DFT results

- rutile SnO2 (P42/mnm), at 12 GPa: PBEsol volume strain ε_V -5.421 %
- rhombohedral aluminum carbide (R-3m, no. 166), at 8 GPa: PBEsol volume strain ε_V -4.339 %